PBEsol on r2SCAN geometries run on platinum dialuminide (PtAl2) in No. 225, Rh-on-Al substitution (RhAl) (remark: not checked against measurements) finished: solution energy (against bulk Rh and bulk Al) = 1.37 eV
PBEsol on r2SCAN geometries run on trinickel silicide (Ni3Si) in No. 221, Cr-on-Si substitution (CrSi), element-rich limits at μi = μi(pure element) or where a vacancy formation energy reaches zero, other compounds neglected (remark: not checked against measurements) finished: solution energy (Ni-rich, Cr from bulk Cr) = 0.33 eV, solution energy (Si-rich, Cr from bulk Cr) = 2.44 eV
DFT (r2SCAN) run on NbC in Fm-3m, In on C's site (remark: not checked against measurements) finished: solution energy (against bulk In and diamond) = 7.06 eV
r2SCAN+rVV10 on rescaled r2SCAN geometries run on TiC in Fm-3m, Cl trapped at a vacancy of C, Cl next to 6 Ti and 12 C, including the vacancy's formation, Cl taken from HCl with release of H2, removed C referred to the pure element (remark: not checked against measurements) finished: solution energy (without zero-point energy) = 1.19 eV, solution energy (with zero-point energy from r2SCAN) = 1.21 eV
PBEsol on rescaled r2SCAN geometries run on tantalum mononitride (TaN) in No. 187, I interstitial defect (I_i), kick-out geometry (lowest energy), I in the N site with the ejected N nearby, neighbours of I: 4 N, 6 Ta, host N moved off lattice positions, I2(g) reference (remark: not checked against measurements; the small cell strains the interstitial, raising its energy) finished: solution energy (without zero-point energy) = 15.36 eV, solution energy (with zero-point energy from r2SCAN) = 15.40 eV
r2SCAN+rVV10 on r2SCAN geometries run on extra Fe atom in OSG (SiCOH) with a methyl group on every Si, net charge +2, Fermi energy at midgap, cell average over ground-state sites (remark: not checked against measurements; the glass is a bond-switching model) finished: solution energy (against bulk Fe) = 4.27 eV, solution energy (against a free Fe atom) = -0.62 eV
PBEsol on rescaled r2SCAN geometries run on trinickel aluminide (Ni3Al) in No. 221, He interstitial defect (He_i), He dissolved from He gas into its most stable position, adjacent to 6 Ni (remark: not checked against measurements; run without spin, though r2SCAN would give the crystal moments) finished: solution energy (without zero-point energy) = 4.08 eV, solution energy (with zero-point energy from r2SCAN) = 4.14 eV
PBEsol on r2SCAN geometries run on Nb4N3 in No. 139, Mg-on-Nb substitution (MgNb), energetically preferred site among the inequivalent ones (remark: not checked against measurements) finished: solution energy (against bulk Mg and bulk Nb) = 0.50 eV
DFT (r2SCAN) run on TiN in Fm-3m, K on Ti's site, rich limits set by the pure elements or spontaneous vacancies, ignoring other compounds (remark: not checked against measurements) finished: solution energy (Ti-rich, K from bulk K) = 5.98 eV, solution energy (N-rich, K from bulk K) = 3.77 eV
optB86b-vdW on r2SCAN geometries run on zirconium diboride (ZrB2) in No. 191, Y-on-Zr substitution (YZr) (remark: not checked against measurements; may not be converged with the cell's size) finished: solution energy (against bulk Y and bulk Zr) = 1.10 eV
PBEsol on rescaled r2SCAN geometries run on dititanium nitride (Ti2N) in No. 136, helium trapped by the titanium vacancy, He with 3 N in its coordination shell, energy to create the vacancy included, uptake from He gas, Ti removed to a pure Ti reservoir (remark: not checked against measurements) finished: solution energy (without zero-point energy) = 5.23 eV, solution energy (with zero-point energy from r2SCAN) = 5.32 eV
DFT (r2SCAN) run on RuSi in Pm-3m, Os on Ru's site (remark: not checked against measurements) finished: solution energy (against bulk Os and bulk Ru) = 0.61 eV
RPBE on rescaled r2SCAN geometries run on copper (Cu) in No. 225, Br interstitial defect (Br_i), most stable configuration, Br chemical potential from HBr (reactant) and H2 (product) (remark: not checked against measurements; the small cell strains the interstitial, raising its energy) finished: solution energy (without zero-point energy) = 5.55 eV, solution energy (with zero-point energy from r2SCAN) = 5.57 eV
DFT (r2SCAN) run on OsAl in Pm-3m, P trapped at a vacancy of Os, P next to 7 Os and 4 Al, one Al atom moved from its own site to a site of Os, including the vacancy's formation, P taken from PH3 with release of H2, removed Os referred to the pure element (remark: not checked against measurements) finished: solution energy (without zero-point energy) = 0.39 eV, solution energy (with zero-point energy) = 0.20 eV
RPBE on r2SCAN geometries run on tantalum diboride (TaB2) in No. 191, Pt-on-Ta substitution (PtTa) (remark: not checked against measurements) finished: solution energy (against bulk Pt and bulk Ta) = 3.05 eV
DFT (r2SCAN) run on an extra Rh atom in amorphous GeO2, charge -1, Fermi level at mid-gap, mean over cells' lowest sites (remark: not checked against measurements; a learned potential made the glass) finished: solution energy (against bulk Rh) = 3.51 eV, solution energy (against a free Rh atom) = -1.90 eV
DFT (r2SCAN) run on Pd interstitial in hydrogenated amorphous silicon nitride (a-SiN:H, 20 at.% H), net charge -1, Fermi energy at midgap, cell average over ground-state sites (remark: not checked against measurements; the glass is a bond-switching model; the guest binds to a flaw of the glass in some cells) finished: solution energy (against bulk Pd) = 1.89 eV, solution energy (against a free Pd atom) = -2.20 eV
PBEsol on r2SCAN geometries run on iridium monosilicide (IrSi) in No. 62, Be interstitial defect (Be_i) (remark: not checked against measurements) finished: solution energy (against bulk Be) = -0.01 eV
DFT (r2SCAN) run on zirconium monocarbide (ZrC) in No. 225, Ag-on-C substitution (AgC) (remark: not checked against measurements) finished: solution energy (against bulk Ag and diamond) = 4.50 eV
PBEsol on r2SCAN geometries run on tungsten disilicide (WSi2) in No. 139, K-on-W substitution (KW) (remark: not checked against measurements; may not be converged with the cell's size) finished: solution energy (against bulk K and bulk W) = 7.70 eV
DFT (r2SCAN) run on Al3Ru2 in No. 139, Hf-on-Ru substitution (HfRu), element-rich limits at μi = μi(pure element) or where a vacancy formation energy reaches zero, other compounds neglected (remark: not checked against measurements) finished: solution energy (Ru-rich, Hf from bulk Hf) = 1.51 eV, solution energy (Al-rich, Hf from bulk Hf) = -0.41 eV
optB86b-vdW on r2SCAN geometries run on niobium trialuminide (NbAl3) in No. 139, Pd-on-Nb substitution (PdNb) (remark: not checked against measurements) finished: solution energy (against bulk Pd and bulk Nb) = 0.54 eV
optB86b-vdW on r2SCAN geometries run on zirconium mononitride (ZrN) in No. 225, Re-on-Zr substitution (ReZr), element-rich limits at μi = μi(pure element) or where a vacancy formation energy reaches zero, other compounds neglected (remark: not checked against measurements) finished: solution energy (Zr-rich, Re from bulk Re) = 4.52 eV, solution energy (N-rich, Re from bulk Re) = 1.70 eV
PBEsol on r2SCAN geometries run on AlTa2C in No. 194, Ni-on-C substitution (NiC) (remark: not checked against measurements) finished: solution energy (against bulk Ni and diamond) = 4.43 eV